Formula, Symmetry, System, Functional, Result
BaSc(BO3)2, R-3, -, HSE06, calculated bandgap Eg for a single spin orientation 7.13 eV
La2MgRh4Bi3 intermetallic, P-4m2, -, r2SCAN, nearest-neighbour Rh–Bi distance 2.64 Å; nearest-neighbour Mg–Rh distance 2.72 Å; nearest-neighbour La–Rh distance 3.36 Å
ZrPt2 intermetallic, Pnma, -, r2SCAN, ΔEf -1.1 eV per atom
Pd5Cu6Au intermetallic, Immm, -, r2SCAN, volume-normalized absorption cross section of a small nanosphere in water (400–700 nm) 20 μm²/μm³; volume-normalized absorption cross section of a small nanosphere in water (700–1350 nm) 4.6 μm²/μm³
Cs3Pb2PaTe6 (cesium lead protactinium telluride), C2/m, -, r2SCAN+rVV10, ⟨V_Bader⟩(Cs) 40.8 Å^3; ⟨V_Bader⟩(Pb) 28.4 Å^3; ⟨V_Bader⟩(Pa) 22.6 Å^3; ⟨V_Bader⟩(Te) 48.4 Å^3
Hf2In3 intermetallic, Fdd2, -, r2SCAN, volume-normalized absorption cross section of a small nanosphere in water (400–700 nm) 12 μm²/μm³; volume-normalized absorption cross section of a small nanosphere in water (700–1350 nm) 4.4 μm²/μm³
Fe4O3F5, P-1, -, r2SCAN+U, ⟨V_Bader⟩(Fe) 8.2 Å^3; ⟨V_Bader⟩(O) 13.5 Å^3; ⟨V_Bader⟩(F) 12.4 Å^3
Ba2CuAu6Sn intermetallic, C2/m, -, r2SCAN, electric field gradient Vzz at Ba 2.04 ×10²¹ V/m²; EFG asymmetry parameter η at the Ba site 0.29; magnitude of the Ba quadrupole coupling constant 11.6 MHz; frequency of the uppermost Ba NQR line 5.90 MHz; electric field gradient Vzz at Cu -3.44 ×10²¹ V/m²; EFG asymmetry parameter η at the Cu site 0.22
Ni3Au2Ga2 intermetallic, R-3m, -, r2SCAN, ⟨V_Bader⟩(Ni) 11.4 Å^3; ⟨V_Bader⟩(Au) 19.5 Å^3; ⟨V_Bader⟩(Ga) 12.1 Å^3
Sc4GeC2As, P-6m2, -, r2SCAN, single-crystal elastic constant C11 202 GPa; single-crystal elastic constant C12 76.2 GPa; single-crystal elastic constant C13 54.0 GPa; single-crystal elastic constant C33 243 GPa; single-crystal elastic constant C44 76.9 GPa
La3Y5S8, R-3m, -, r2SCAN, ⟨V_Bader⟩(La) 22.4 Å^3; ⟨V_Bader⟩(Y) 15.6 Å^3; ⟨V_Bader⟩(S) 27.3 Å^3
TlAgPu2Cl8, P2/m, -, r2SCAN+rVV10, total magnetic moment per atom 0.0 Bohr magnetons per atom
V2AuN (vanadium gold nitride), R-3m, -, r2SCAN, "CIELAB lightness L* 81; colour parameter a* -3; CIELAB b* (+ yellow, − blue) 1; colour coordinate C* (CIELAB) 4"
Y3NiPd2In3 intermetallic, P-62m, -, r2SCAN, D(EF) 0.87 per eV per atom
BaMgGaSn2 intermetallic, I-4m2, tin-119 Mössbauer spectra, r2SCAN, isomeric shift of Sn referred to CaSnO3 or SnO2 2.15 mm/s; ΔEQ(Sn) 1.74 mm/s; electric field gradient Vzz at Sn -20.8 ×10²¹ V/m²; EFG asymmetry parameter η at the Sn site 0.28
YNi4In8 intermetallic, I4/mmm, -, r2SCAN, "CIELAB lightness L* 79; colour parameter a* -2; CIELAB b* (+ yellow, − blue) 4; colour coordinate C* (CIELAB) 4"